Computed values

formula; case; theory; remark; result
HNMe2 adsorbed on hydroxylated α-Al2O3(1-102), with 4.1 terminal OH and 4.1 bridging OH per nm²; coverage 0.82 per nm², intact; r2SCAN+rVV10; -; "net QTAIM charge of the adsorbate -0.01 e; adsorption-induced vacuum level shift -0.40 eV"
CH3NCCH adsorbed on Al/Cu-terminated θ-CuAl2(101); -; rev-vdW-DF2; -; "net atoms-in-molecules (AIM) charge of the adsorbate -2.35 e; work-function difference between the surface with and without the adsorbate, one adsorbate per 1.41 nm² -0.41 eV; highest adsorbate normal-mode frequency (harmonic approximation) 3018 cm^-1"
atom of hydrogen bound to the aluminum-terminated (110) face of Al₃Ta already covered with 5.7 iodine atoms per square nanometer; 1.4 nm² cell; rev-vdW-DF2; -; "net atoms-in-molecules (AIM) charge of the adsorbate -0.59 e; work function change upon adsorption, ΔΦ 0.05 eV; highest adsorbate normal-mode frequency (harmonic approximation) 1642 cm^-1"
H2 adsorbed on Si-terminated PtSi(011) (axes b < a < c) precovered with 12.7 Pt per nm²; 1.58 nm² cell; rev-vdW-DF2; "the surface itself rearranges; the layer rearranges into a lower form than its reference; it may split as it lands; the layer is metastable"; "net atoms-in-molecules (AIM) charge of the adsorbate 0.07 e; work function change upon adsorption, ΔΦ -0.14 eV; highest adsorbate normal-mode frequency (harmonic approximation) 2506 cm^-1"
atomic H adsorbed on Al-terminated γ-TiAl(110) precovered with 8.8 H per nm²; 1.37 nm² cell; rev-vdW-DF2; -; "net atoms-in-molecules (AIM) charge of the adsorbate -0.85 e; work function change upon adsorption, ΔΦ 0.27 eV; highest adsorbate normal-mode frequency (harmonic approximation) 1226 cm^-1"
Hf(MeCp)(CH3) adsorbed on Hf/N-terminated HfN(100); -; rev-vdW-DF2; -; "net atoms-in-molecules (AIM) charge of the adsorbate -0.15 e; work-function difference between the surface with and without the adsorbate, one adsorbate per 1.03 nm² 0.05 eV; highest adsorbate normal-mode frequency (harmonic approximation) 3146 cm^-1"
HCOO coadsorbed with acac on Ir(111) (acac preadsorbed at 3.1 nm⁻²); 1.61 nm² cell, acac: acetylacetonate; rev-vdW-DF2; "the layer has a lower arrangement that the search missed; the search may have missed a lower arrangement of the layer"; "net atoms-in-molecules (AIM) charge of the adsorbate -0.56 e; work function change upon adsorption, ΔΦ -0.09 eV; highest adsorbate normal-mode frequency (harmonic approximation) 2911 cm^-1"
CO adsorbed on Si-terminated NiSi2(111) precovered with 7.8 CO per nm²; 1.15 nm² cell; rev-vdW-DF2; "the surface itself rearranges; an adsorbed state may be short-lived; the layer has a lower arrangement that the search missed; the layer is metastable"; "net atoms-in-molecules (AIM) charge of the adsorbate -2.15 e; work function change upon adsorption, ΔΦ 0.15 eV; highest adsorbate normal-mode frequency (harmonic approximation) 959 cm^-1"